At the r2SCAN+rVV10 level, monoclinic F12 Ge5 (No. 14) shows a highest phonon frequency of 692 cm-1, a highest longitudinal phonon frequency at gamma of 692 cm-1, a mean phonon frequency of 258 cm-1, a Debye temperature of the mean phonon frequency of 495 K, a widest phonon gap of 46 cm-1 and a zero point energy of 47.9 meV/atom. At the HSE06+SOC level, holes in Sb2TeS2 (R3m) shows a Seebeck coefficient at 900 K (doping 1e+18 per cm³) of 246 μV/K, a Seebeck coefficient at 900 K (doping 1e+19 per cm³) of 495 μV/K, a Seebeck coefficient at 900 K (doping 1e+20 per cm³) of 323 μV/K and a Seebeck coefficient at 900 K (doping 1e+21 per cm³) of 144 μV/K. According to r2SCAN meta-GGA, monoclinic N7 Na1 P4 (No. 15) (at 300 K) has a median speed (heat carriers along the worst direction) of 2.9 km/s and a median lifetime (heat carriers along the worst direction) of 20 ps. At the r2SCAN meta-GGA level, tetragonal Ga2 Nb3 (No. 127) shows a highest phonon energy of 39 meV.